{"compound": "Si dangling bond (backed by two Si and one O) with added H near the interface of La-doped HfO2/SiO2 on Si(001)", "system": "interface 1 (SiO2 on the upper Si(001) face), 0.5 Å into the Si", "method": "r²SCAN", "remark": "one site in one model; a lower structure may be missing; the same calculation in HSE06 missed its lab check", "E_bind (E_F at Si VBM, relative to interstitial H at 6.5 Å depth in Si, positive = bound) [eV]": 2.34, "binding energy with respect to the hydrogen interstitial 6.5 Å deep in the silicon (positive when bound) for a Fermi level in the middle of the silicon band gap [eV]": 2.72, "H binding energy referenced to an interstitial site 6.5 Å inside the Si (Fermi energy at the CBM of Si, positive if favorable) [eV]": 2.68}